Simulation summary

| Crystal | System | Functional | Remark | Result |
|---|---|---|---|---|
| SiH3F_ads → SiH3_ads + F_ads on silicon-terminated tetragonal WSi2(112) | - | RPBE//rev-vdW-DF2 | not checked against measurements | reaction energy relative to isolated adsorbed species, without coadsorbate interactions -1.24 eV |
| splitting of a free TiCl3(OSiH3) molecule into neutral TiCl2(OSiH3) and Cl fragments | - | CCSD(T)//ωB97X-D3(BJ) | not checked against measurements; some of this molecule's thresholds have a large triples correction | bond dissociation energy (BDE) at 0 K 4.06 eV |
| corundum (Al2O3) | Cr at the Al position (Cr_Al), total spin moment of 3 μB in the 0 charge state and 4 μB in the -1 charge state | DD-r2SCAN | such values missed their lab check | vertical PL energy, conduction band electron captured by the defect at q = 0 1.56 eV; E_opt (vertical), electron photoionization to the conduction band from charge -1 5.00 eV; Eem for hole capture at q = -1 (vertical, if radiative) 5.15 eV; vertical photoionization energy for hole emission from charge state 0 8.59 eV |
| bare Ru(0001) | reaction EtSH → C2H5S* + H* (by C-H scission; EtSH = ethanethiol), 1.01 nm² cell | r2SCAN+rVV10 | - | transition-state Bader charge of the reacting C atom -0.21 e; transition-state Bader charge of the reacting H atom -0.01 e |
| interstitial oxygen in amorphous indium zinc oxide (In:Zn = 1:2) | mean across sites | DD-PBE0 | a learned potential made the glass; not checked against measurements, and a related check on crystals missed | (0/-2) transition level below the conduction band 0.96 eV; (0/-2) transition level above the valence band 1.78 eV |
| the gas-phase dissociative electron attachment e⁻ + Zr(OMe)2 → Zr(OMe)⁻ + OCH3 | - | B2GP-PLYP-D3(BJ)//ωB97X-D3(BJ) | not checked against measurements; a ground state's spin is unsure; spin-contaminated | thermochemical onset at 0 K 4.75 eV |
| an isolated pair of neutral Br and Ru atoms | lowest electronic state found, relative to the separate atoms | scalar-relativistic PBE0 | not checked against measurements | E_int at R = 1.3 Å 43.84 eV; E_int at R = 1.4 Å 27.11 eV; E_int at R = 1.5 Å 16.30 eV; E_int at R = 1.6 Å 8.999 eV; E_int at R = 1.8 Å 1.192 eV; E_int at R = 2 Å -1.935 eV |
| Ir(111) with one fcc-bound O atom per four top-layer Ir atoms (2×2 periodicity) | C atom (bonded to 2 H and 2 C; 4.1 Å above the adsorbate-free surface's top heavy atom) of intact adsorbed Ru(EtCp)2, adsorbate coverage of 0.98 per nm² | r2SCAN on r2SCAN+rVV10 geometries | partly dissociated, with a bond stretched by over 18%; the hole is probably overscreened in this small cell; a charge-transfer final state, so the main line may lie higher | final-state Bader charge of C, including the core-hole charge -1.10 e; Bader electrons gained by the adsorbate upon core-hole creation (overestimates the charge transfer) 0.49 |
| clean (110) facet of Mo | full inhibitor layer of 3-hexyne (bound by hexyne → C6H9* + ½ H2), 3.3 molecules per nm² in a 1.54 nm² surface cell | RPBE//r2SCAN+rVV10 | r2SCAN+rVV10 missed its lab check on layers' densities and losses | layer-averaged reaction energy per molecule -1.20 eV; adsorption reaction energy of the weakest-bound molecule in the layer (negative = exothermic) 0.04 eV |
| interstitial O near the interface of amorphous Al2O3 on amorphous InGaZnO4 | 0.8 Å into the amorphous InGaZnO4 from interface 1, bonded to 1 O at charge +2, bonded to 1 Al + 1 Ga + 1 Zn at charge -2 | DFT-r2SCAN | one site in one model; shallow levels aren't counted; includes a wider rearrangement of the stack; the defect moves or rebonds away from this site | stable defect charge at EF − EV = 0, with EV that of a-InGaZnO4 2 e; stable charge state at the CBM of amorphous InGaZnO4 -2 e |
| 4H-SiC | O at the C position (O_C), 4H polytype, charge +1, spin 1/2, on the hexagonal site of C, about Cs symmetry, nucleus: Si with 4 C at 1.87 to 1.89 Å, 2.89 Å from the atom with the most spin, mean of 2 alike | DFT-HSE06 | the isotropic part lacks core polarization | ²⁹Si isotropic hf coupling (Axx + Ayy + Azz)/3 -39.4 MHz; ²⁹Si dipolar hyperfine coupling T (A∥ = a_iso + 2T) -2.05 MHz |
| elementary step *Al(N(CH3)2)2I → *Al(N(CH3)2)I + *N(CH3)2 over the Al–Sc-terminated Al3Sc (111) facet | - | rev-vdW-DF2 | this method missed its lab check | activation barrier relative to the adsorbed reactant 0.65 eV; transition-state energy relative to the gas-phase reactant -1.55 eV |
| amorphous InGaZnO4 of low density (4.75 g/cm³) | In atom (with a share of the trapped electrons; neighbours O at 2.03, 2.11 and 2.18 Å; nearest metal In at 2.72 Å; 3.72 Å from the defect) at interstitial H (charge -1; as a hydroxyl; nearest metals Zn at 2.6 Å, Zn at 2.6 Å, In at 2.7 Å, Ga at 2.8 Å and Ga at 3.1 Å) | DFT-r2SCAN | such values missed their lab check, which had only other elements; a learned potential made the glass; metals trap two of the electrons, and in HSE06 such forms are almost never as stable as charge +1 | ¹¹⁵In quadrupole coupling C_Q (eQV_zz/h) -330 MHz; asymmetry ηQ of the quadrupole coupling tensor 0.21 |
| zinc-blende BP | Ta at the B position (Ta_B), q = +2, Ta relaxed off-site, no electron–phonon scattering, defect density 1e20 cm⁻³ | HSE06 (partly with r2SCAN force constants) + T-matrix and Boltzmann transport | the same calculation in r2SCAN missed its lab check on dopants that give free carriers; from a small supercell, whose images affect the defect strongly | average phonon-defect relaxation rate 1/τ at 1.5 THz, force-constant change only 0.12 ns⁻¹; average phonon-defect relaxation rate 1/τ at 2 THz, force-constant change only 0.37 ns⁻¹; average phonon-defect relaxation rate 1/τ at 3 THz, force-constant change only 2.0 ns⁻¹; average phonon-defect relaxation rate 1/τ at 4 THz, force-constant change only 7.2 ns⁻¹; average phonon-defect relaxation rate 1/τ at 6 THz, force-constant change only 82 ns⁻¹; average phonon-defect relaxation rate 1/τ at 8 THz, force-constant change only 160 ns⁻¹ |
| Cu(111) surface carrying 13.7 adsorbed nitrogen atoms per nm², with no termination before adsorption | reaction NH3(g) → N(surface) + 3/2 H2(g), surface area of 0.66 nm² per cell | r2SCAN+rVV10 | this method missed its lab check; a rebuilt layer, which a real surface needn't reach | ΔEr averaged over coverage from 0 to this value 1.96 eV |
| gaseous GeCl3(NSi2H6) | name: trichloro(disilylamino)germane | ωB97X-D3(BJ) | - | ZPE 1.712 eV |